DFT results

| formula | space group | method | result |
|---|---|---|---|
| RaNiOsO6 | P312 | r²SCAN+U | modulus of the Ni atomic spin moment with SO coupling 1.63 Bohr magnetons |
| Mn4Pd5Au | C2/m | r²SCAN | modulus of the Mn atomic spin moment with SO coupling 4.15 Bohr magnetons |
| Zr4CoNiBi2 | Pm | r²SCAN | modulus of the Co atomic spin moment with SO coupling 1.24 Bohr magnetons |
| Fr2MnCl6 | Fm-3m | r²SCAN+U+rVV10 | modulus of the Mn atomic spin moment with SO coupling 3.17 Bohr magnetons |
| Cs2Os2OF10 | P2/c | r²SCAN | modulus of the Os atomic spin moment with SO coupling 1.14 Bohr magnetons |
| Ce4C2I2Br3 | C2/m | r²SCAN+rVV10 | modulus of the Ce atomic spin moment with SO coupling 0.96 Bohr magnetons; total spin mag. moment incl. SO coupling 0.19 μB per formula unit |
| BaRhPuS3 | Cmcm | r²SCAN | modulus of the Rh atomic spin moment with SO coupling 0.47 Bohr magnetons; modulus of the Pu atomic spin moment with SO coupling 4.11 Bohr magnetons |
| YbRuRhGe2 | I-4m2 | r²SCAN | modulus of the Yb atomic spin moment with SO coupling 0.18 Bohr magnetons; total spin mag. moment incl. SO coupling 0.19 μB per formula unit |
| Sc5Co2Bi | I4/mcm | r²SCAN | modulus of the Co atomic spin moment with SO coupling 0.89 Bohr magnetons |
| Ba4Pu3MoO12 | Im-3m | r²SCAN | modulus of the Pu atomic spin moment with SO coupling 3.34 Bohr magnetons; modulus of the Mo atomic spin moment with SO coupling 1.01 Bohr magnetons; total spin mag. moment incl. SO coupling 5.83 μB per formula unit |
| Hf2FeZn | P4/mmm | r²SCAN | modulus of the Hf atomic spin moment with SO coupling 0.34 Bohr magnetons; modulus of the Fe atomic spin moment with SO coupling 1.77 Bohr magnetons; total spin mag. moment incl. SO coupling 0.36 μB per formula unit |
| C6H18FeHgN4S5Sb2 | P-1 | r²SCAN+rVV10 | modulus of the Fe atomic spin moment with SO coupling 3.30 Bohr magnetons |